DFT results

CaYPt4In2 (space group P-6m2, no. 187), (11-20) face, 4.5-Å-thick slab | r2SCAN | density of states within about 0.2 eV of the Fermi energy 0.489 states/eV per atom
MnFe2Ni (space group P4mm, no. 99), (110) face, 5.2-Å-thick slab | HSE06 | density of states within about 0.2 eV of the Fermi energy 0.208 states/eV per atom | spin polarization near EF 19.20 % | max. atomic spin moment ms 4.140 μ_B
Pd5Au (space group Cmmm, no. 65), (100) face, 7.8-Å-thick slab | HSE06 | density of states within about 0.2 eV of the Fermi energy 0.915 states/eV per atom
PtGeSb (space group P21/c, no. 14), (010) face, 9.7-Å-thick slab | PBEsol | density of states within about 0.2 eV of the Fermi energy 0.473 states/eV per atom
Au3Ag2CuIn2 (space group Cm, no. 8), (010) face, 6.0-Å-thick slab | HSE06 | density of states within about 0.2 eV of the Fermi energy 0.271 states/eV per atom
WPt4 (space group I4/m, no. 87), (110) face, 8.8-Å-thick slab | HSE06 | density of states within about 0.2 eV of the Fermi energy 0.553 states/eV per atom
inverse Heusler Mn2CoSb, (110) face, 4.2-Å-thick slab | LDA | density of states within about 0.2 eV of the Fermi energy 0.836 states/eV per atom | spin polarization near EF -30.69 % | max. atomic spin moment ms 4.049 μ_B
Y5HfN6 (space group C2/m, no. 12), (010) face, 10.1-Å-thick slab | PBEsol | density of states within about 0.2 eV of the Fermi energy 0.256 states/eV per atom
Sc4TiAs5, (100)-oriented slab, approximately 8 Å thick, {310} in cubic notation | PBEsol | density of states within about 0.2 eV of the Fermi energy 0.412 states/eV per atom
BaZrPd2Sb2 (space group P-3m1, no. 164), (11-20) face, 6.8-Å-thick slab | r2SCAN | density of states within about 0.2 eV of the Fermi energy 0.568 states/eV per atom
Ti2NbPd8 (space group C2/m, no. 12), (001) face, 18.0-Å-thick slab | r²SCAN+D3(BJ)-ATM | density of states within about 0.2 eV of the Fermi energy 0.546 states/eV per atom
Cu5Al2Si (space group I4/mmm), (100) surface, 7.5 Å film | HSE06 (remark: doubtful: the cells may differ in a second way, such as a distortion that only some of them made, so their differences needn't come from the stated change) | density of states within about 0.2 eV of the Fermi energy 0.234 states/eV per atom
VRuGa (space group I4mm, no. 107) | r2SCAN | density of states within about 0.2 eV of the Fermi energy 0.470 states/eV per atom | average electron speed at the Fermi level 3.389 10⁵ m/s
IrPd5 (space group P-6m2), (11-20) surface, 6.8 Å film | r²SCAN+SOC | density of states within about 0.2 eV of the Fermi energy 1.737 states/eV per atom
Mg3ZnIn2 (space group P4/mmm, no. 123), (110) face, 4.4-Å-thick slab | r2SCAN | density of states within about 0.2 eV of the Fermi energy 0.512 states/eV per atom
MnCu4S5 (space group I-4, no. 82), (100) face, 12.1-Å-thick slab | BEEF-vdW | density of states within about 0.2 eV of the Fermi energy 0.453 states/eV per atom | spin polarization near EF 40.33 % | max. atomic spin moment ms 2.060 μ_B